DFT results

tetragonal LiScF<sub>4</sub> (No. 88); r2SCAN; volume 10.3 Å³/atom
monoclinic Sr<sub>2</sub>YTaO<sub>6</sub> (No. 14); r2SCAN; electronic permittivity 4.04; lowest optical vibration at Γ 87 cm⁻¹; highest vibration at Γ, with the longitudinal shift 800 cm⁻¹
monoclinic BaC<sub>2</sub> (No. 15); r2SCAN; density 3.77 g/cm³; vs observed: BaC2 (tetragonal, I4/mmm): density = 3.895 g/cm³ (X-ray)
orthorhombic MgTa<sub>2</sub>O<sub>6</sub> (No. 60); Boltzmann equation in the hybrid HSE06; share of the lattice thermal conductivity that is tunnelling between modes at 300 K by the Boltzmann equation in HSE06 12.57 %; ratio of the best direction's lattice thermal conductivity to the worst's at 300 K by the Boltzmann equation in HSE06 1.64; lattice thermal conductivity in HSE06 at 300 K in the worst direction 3.51 W/(m K); mean width of the phonons, as a share of their frequency, at 300 K by the Boltzmann equation in HSE06 2.27 %; mean lattice thermal conductivity at 300 K by the Boltzmann equation in HSE06 4.84 W/(m K)
HfZr3O8 (P1); r2SCAN; theoretical band gap 4.43 eV
rhombohedral Ba<sub>5</sub>OS<sub>4</sub> (No. 166), temperature: 900, bands: hse06, carriers: electrons, doping: 19; strained cells' levels (r²SCAN, without spin-orbit coupling); electrons' deformation potential 3.7 eV
orthorhombic ordered Mg<sub>0.75</sub>Zn<sub>0.25</sub>S (No. 31), temperature: 300, grain: 20; Boltzmann equation in r²SCAN; mean lattice thermal conductivity at 300 K by the Boltzmann equation in r2SCAN 13.82 W/(m K); lattice thermal conductivity in its worst direction at 300 K by the Boltzmann equation in r2SCAN 12.77 W/(m K); ratio of the best direction's lattice thermal conductivity to the worst's at 300 K by the Boltzmann equation in r2SCAN 1.13; mean width of the phonons, as a share of their frequency, at 300 K by the Boltzmann equation in r2SCAN 0.80 %; share of the lattice thermal conductivity that is tunnelling between modes at 300 K by the Boltzmann equation in r2SCAN 1.40 %; mean lattice thermal conductivity in r2SCAN at 300 K in grains of 20 nm 3.83 W/(m K)
In2AsP (P-4m2); r2SCAN; volume 27.1 Å³/atom